First-principles data

crystal	space group	theory	volume [Å³/atom]
B3InSb3As	Pmm2	optPBE-vdW	21.2